Simulation summary

crystal & symmetry & functional & result \\
\hline
Mg$_2$SeS & P$\bar{4}$m2 & r²SCAN & separation between the STH level and the top of the valence band 0.81 eV; self-trapping energy of the hole polaron 0.29 eV \\
HfSnO$_4$ & Cmmm & r²SCAN & separation between the STH level and the top of the valence band 1.39 eV; self-trapping energy of the hole polaron 0.29 eV \\
high-temperature BaGeO$_3$ & - & r²SCAN & separation between the STH level and the top of the valence band 2.24 eV; self-trapping energy of the hole polaron 0.87 eV \\
BaGa(BO$_3$)F$_2$ & P6$_3$/m & r2SCAN+rVV10 & separation between the STH level and the top of the valence band 2.50 eV; self-trapping energy of the hole polaron 0.97 eV \\
K2TeS3 & P-3 & r2SCAN+rVV10 & separation between the STH level and the top of the valence band 1.39 eV; self-trapping energy of the hole polaron 0.33 eV \\
orthorhombic LaScO$_3$ & Pnma & r²SCAN & separation between the STH level and the top of the valence band 1.16 eV; self-trapping energy of the hole polaron 0.349 eV \\
Y2HfO5 & Cmcm & r²SCAN & separation between the STH level and the top of the valence band 2.02 eV; self-trapping energy of the hole polaron 0.698 eV \\
Ba2InNbO6 & Fm-3m & r²SCAN & separation between the STH level and the top of the valence band 1.48 eV; self-trapping energy of the hole polaron 0.407 eV \\
Ge$_3$N$_4$ & P31c & r2SCAN+rVV10 & separation between the STH level and the top of the valence band 0.89 eV; self-trapping energy of the hole polaron 0.27 eV \\
LiLa(CO3)2 & C2/c & r2SCAN+rVV10 & separation between the STH level and the top of the valence band 2.25 eV; self-trapping energy of the hole polaron 0.91 eV \\
Nd(OH)$_2$Cl & P2$_1$/m & r²SCAN & separation between the STH level and the top of the valence band 2.55 eV; self-trapping energy of the hole polaron 0.616 eV \\
Zr$_3$SiO$_8$ & I$\bar{4}$2m & r²SCAN & separation between the STH level and the top of the valence band 1.40 eV; self-trapping energy of the hole polaron 0.484 eV \\
C$_2$HN$_7$O$_6$ & P2$_1$/c & r2SCAN+rVV10 & separation between the STH level and the top of the valence band 1.82 eV; self-trapping energy of the hole polaron 0.399 eV \\
Ba$_2$SiS$_4$ & P2$_1$/m & r2SCAN+rVV10 & separation between the STH level and the top of the valence band 1.08 eV; self-trapping energy of the hole polaron 0.406 eV \\
HAsO$_2$ & Pna2$_1$ & r2SCAN+rVV10 & separation between the STH level and the top of the valence band 1.44 eV; self-trapping energy of the hole polaron 0.247 eV \\
Mg$_2$ZnO$_3$ & P$\bar{3}$m1 & r²SCAN & separation between the STH level and the top of the valence band 1.48 eV; self-trapping energy of the hole polaron 0.51 eV; depth of the self-trapped hole level on O 0.00 eV \\
AgCSO$_3$F$_3$ & R$\bar{3}$ & r2SCAN+rVV10 & separation between the STH level and the top of the valence band 2.02 eV; self-trapping energy of the hole polaron 0.804 eV \\
SmSF & P4/nmm & r²SCAN & separation between the STH level and the top of the valence band 0.58 eV; self-trapping energy of the hole polaron 0.03 eV \\
BiZrO4 & P-1 & r²SCAN & separation between the STH level and the top of the valence band 1.06 eV; self-trapping energy of the hole polaron 0.438 eV \\
HfMoO$_5$ & C2/c & r²SCAN & separation between the STH level and the top of the valence band 1.95 eV; self-trapping energy of the hole polaron 0.74 eV \\
alpha-BiB$_3$O$_6$ & - & r²SCAN & separation between the STH level and the top of the valence band 2.01 eV; self-trapping energy of the hole polaron 0.51 eV; depth of the self-trapped hole level on O 2.01 eV \\
Cd2In2O5 & R3m & r²SCAN & separation between the STH level and the top of the valence band 0.81 eV; self-trapping energy of the hole polaron 0.07 eV \\
NaSbClF$_3$ & Pbca & r²SCAN & separation between the STH level and the top of the valence band 3.23 eV; self-trapping energy of the hole polaron 1.42 eV; hole hopping activation energy E$_a$ 0.436 eV \\
LaHf$_2$F$_{11}$ & Ibam & r²SCAN & separation between the STH level and the top of the valence band 4.82 eV; self-trapping energy of the hole polaron 2.005 eV \\